First-principles data

Ge→In substitution at the NiGe(010)/Ge(001) junction interface, 1.55×10¹⁴ atoms/cm²
functional: DFT-HSE06
remark: an idealized interface; the same calculation in r2SCAN failed its lab check
E(Ge site, interior of Ge) − E(main interface site): 1.01 eV
energy for Ge-site substitution in the third atomic layer of Ge with respect to the main interfacial site: 0.66 eV
E(Ge site, 1st atomic layer of Ge) − E(main interface site): 0.00 eV
energy on the Ge site in the third NiGe atomic layer relative to the main interface site: 0.08 eV
energy for Ge-site substitution in the NiGe interior with respect to the main interfacial site: 0.33 eV

tetragonal Sr2ZnN2 (001) deposited on orthorhombic SrNb6O16 (010)
functional: r2SCAN+rVV10 with HSE06 band edges
barrier height for holes going from Sr2ZnN2 to SrNb6O16: 2.40 eV
barrier height for electrons going from SrNb6O16 to Sr2ZnN2: 0.88 eV

crystalline IrMo/ZrO2 interface, interfacial oxygen 4.5 nm⁻²
functional: DFT-r2SCAN
remark: a learned potential made the glass
vacuum WF of the gate electrode with the dielectric removed: 5.573 eV
work of separation W_sep without relaxation: 3.158 J/m2

Mo0.5W0.5Te2 on PtSSe
functional: r2SCAN+rVV10 with HSE06 band edges
remark: this method failed a lab check: barrier for holes
barrier height for holes going from PtSSe to Mo0.5W0.5Te2: -1.066 eV

cubic GaP (100) deposited on cubic CuCl (100), fit 2
functional: r2SCAN+rVV10 with HSE06 band edges
remark: not checked against measurements
barrier height for holes going from GaP to CuCl: -0.22 eV
barrier height for electrons going from CuCl to GaP: -0.37 eV

rhombohedral BaTiF6 (11-20) grown on wurtz-stannite Cu2MgSiS4 (010)
functional: r2SCAN+rVV10
interface separation energy: 0.23 J/m2
shortest nearest-neighbour distance across the interface: 2.23 Å
interface dipole (ID): -0.32 eV

crystalline Hf3WN4/HfO2 interface, interfacial oxygen 4.5 nm⁻²
functional: DFT-r2SCAN
remark: a learned potential made the glass; this method failed its lab check
effective work function of the metal on the dielectric: 4.096 eV

hexagonal SrCuAs (10-12) grown on chalcopyrite MgGeAs2 (110)
functional: r2SCAN+rVV10
interface separation energy: 1.28 J/m2
shortest nearest-neighbour distance across the interface: 2.38 Å
interface dipole (ID): -1.37 eV

TiSi2 (021) [Cmcm]/orthorhombic SnS (100) contact
functional: r2SCAN+rVV10 with HSE06 band edges
remark: this method failed a lab check: a barrier's change between two metals on one substrate
Ec − EF at the interface: 0.71 eV
EF − Ev at the interface: 0.52 eV

tetragonal Ba2SnO4 (001) deposited on hexagonal K3P (0001)
functional: r2SCAN+rVV10 with HSE06 band edges
barrier height for holes going from Ba2SnO4 to K3P: -2.52 eV
barrier height for electrons going from K3P to Ba2SnO4: 1.03 eV

Ti (0001)/4H-structured SiC (11−20)
functional: r2SCAN+rVV10
interfacial separation: 1.73 Å

AlGaN2 (000-1)/ScCu2Ga interface
functional: r2SCAN with HSE06 band edges
remark: this method failed its lab check
Ec − EF at the interface: 1.88 eV
EF − Ev at the interface: 2.30 eV